Task: estimate the r²SCAN+U result for MgWF6 (R-3, No. 148).
Answer: magnitude of the spin contribution to the tungsten magnetic moment in the presence of SOC 0.93 Bohr magnetons and total spin magnetic moment with spin-orbit coupling 1.93 μB per formula unit

Task: estimate the r²SCAN+rVV10 result for Li2PaBr6 (P-31c).
Answer: magnitude of the spin contribution to the protactinium magnetic moment in the presence of SOC 0.90 Bohr magnetons and total spin magnetic moment with spin-orbit coupling 0.93 μB per formula unit